DFT results

fluorinated monoclinic HfO2(001) with 7.6 × 10¹⁴ bridging F atoms/cm², C atom (bonded to O and Mo; one of 6 alike) of intact adsorbed Mo(CO)6, surface concentration Γ = 0.95 nm⁻² / r2SCAN+rVV10 (remark: one of several forms of this termination; the surface is metastable, as it has a lower form) / bond length d(C-O): 1.14 angstrom / bond length d(C-Mo): 2.07 angstrom / vertical distance above the highest heavy atom of the adsorbate-free surface: 4.6 angstrom